Crystal & System & Functional & Remark & Result \\
\hline
oxygen vacancy in amorphous In–Ga–Zn–O (In:Ga:Zn = 2:1:1) & 171-atom cell, configuration 3 & HSE06 + transition-state theory with r2SCAN prefactors & a learned potential made the glass; not checked against measurements & common logarithm of the defect's diffusion coefficient in cm² s⁻¹, charge state +2, 100 °C -17.7; common logarithm of the defect's diffusion coefficient in cm² s⁻¹, charge state +2, 200 °C -14.0; common logarithm of the defect's diffusion coefficient in cm² s⁻¹, charge state +2, 300 °C -11.6; common logarithm of the defect's diffusion coefficient in cm² s⁻¹, charge state +2, 400 °C -9.9 \\
hydroxylated hexagonal La$_{2}$O$_{3}$(0001) (10.0 OH/nm²) & Cl atom (in Cl3Hf; bonded to Hf, and to La of the surface; accepting 2 H bonds from O; one of 2 alike) of the adsorbed product of the step O-H* + HfCl4 → O-HfCl3* + HCl, 0.83 nm⁻² coverage & r2SCAN on r2SCAN+rVV10 geometries & one of several forms of this termination; the surface is metastable, as it has a lower form; the product may have lower forms & net Bader charge of the chlorine atom in the ground state -0.73 e; initial-state ΔBE(Cl 2p3/2) range across like atoms (max − min) 0.17 eV \\